compound & symmetry & system & functional & relaxed interlayer distance between layers 1 and 2 from the top [Å] & relaxed interlayer distance between layers 2 and 3 from the top [Å] & relaxed interlayer distance between layers 3 and 4 from the top [Å] \\
\hline
gold & Fm$\bar{3}$m, No. 225 & freestanding (100) thin film (t = 1.24 nm), 6 atomic layers & DFT (r2SCAN) & 2.030 & 2.064 & 2.076 \\